At the DD-PBE0 on HSE06 geometries level, Sn on Si's site next to interstitial Ni in diamond cubic Si (Fd-3m) (charge +1, spin 1/2, about Cs symmetry, nucleus: Si with 3 Si at 2.34 to 2.36 Å, 1 Ni at 2.38 Å and 1 Sn at 2.66 Å, 2.38 Å from the atom with the most spin, mean of 2 alike) (remark: sensitive to the k-mesh; the isotropic part lacks core polarization) shows an isotropic ²⁹Si hyperfine coupling a of 1.80 MHz and an axial ²⁹Si hyperfine coupling b (A∥ = a + 2b) of -4.42 MHz.
At the hybrid DFT (HSE06) level, a substitutional beryllium impurity at the silicon site complexed with oxygen in an interstitial position in 4H-carborundum (P6_3mc) (4H polytype, charge -1, spin 1/2, on the quasi-cubic site of Si, about Cs symmetry, nucleus: Si with 4 C at 1.81 to 1.88 Å, 1.81 Å from the atom with the most spin, mean of 2 alike) (remark: the isotropic part lacks core polarization) shows an isotropic ²⁹Si hyperfine coupling a of 35.5 MHz and an axial ²⁹Si hyperfine coupling b (A∥ = a + 2b) of 1.10 MHz.